Computed values

[HSE06] Cu10Hg3Zn2Sn5S20 (C2, monoclinic): cell volume per atom = 21.0 Å3/atom
[r2SCAN] ScZr3N (Pm-3m, cubic), Th in dilute solid solution: enthalpy of solution of Th substituting for Sc = 1.08 eV, Sc-site substitutional solution enthalpy of Th at solute saturation = 1.08 eV, volume change per Th atom substituting for Sc = 6.7 Å3